baddeleyite (zirconium oxide), Sc_Zr, spin-polarized, total moment 2 μB at charge state +1 and 1 μB at charge state 0, not the lowest-energy structure but a metastable one at charge state 0 / HSE06 (remark: the same atoms are lower as another defect; from an extrapolated curve; such values missed their lab check) / relaxation energy (charge +1, from the geometry of charge 0) 1.08 eV / Huang Rhys factor (charge +1, from the geometry of charge 0) 29
sphalerite (zinc(II) sulfide), P_S, total magnetic moment 0 μB for q = +1 and 1 μB for q = 0 / HSE06 (remark: such values missed their lab check) / relaxation energy (charge 0, from the geometry of charge +1) 2.77 eV